[OFR2] SrRhF6 (R-3, no. 148): magnetic moment = 0.12 μB/atom
[GGA-PBEsol] SrMoF6 (I4/m, no. 87): magnetic moment = 0.25 μB/atom
[HSE] MgMnNi4Au2N2 (I4/mmm), -1% biaxial strain in the (100) plane (remark: not the ground state): magnetic moment = 0.56 μB/atom
[LDA] LuCoPO (P4/nmm, no. 129), +1.5% biaxial strain in the (001) plane, other dimensions held: magnetic moment = 0.11 μB/atom